{"compound": "NbIrZn", "space_group": "P-62m", "system": "Li-for-Zn substitution, sublattice concentration 1/9", "method": "r²SCAN+SOC", "near-Fermi-level density of states (DOS, window half-width ≈ 0.4 eV) [states/eV per atom]": 0.634}